When KLiLu$_{2}$O$_{4}$ (R3m) (compare: mixture) is calculated with LDA, the LDA equilibrium volume is 13.17 A^3/atom and the formation energy in the local density approximation is -3.121 eV/atom. When Ni$_{3}$InGe$_{2}$ (P6/mmm) (compare: mixture) is calculated with LDA, the LDA equilibrium volume is 14.13 A^3/atom and the formation energy in the local density approximation is -0.350 eV/atom. When K$_{7}$GeO$_{4}$(PO$_{4}$) (P2$_{1}$) (compare: mixture) is calculated with LDA, the LDA equilibrium volume is 16.48 A^3/atom and the formation energy in the local density approximation is -2.162 eV/atom.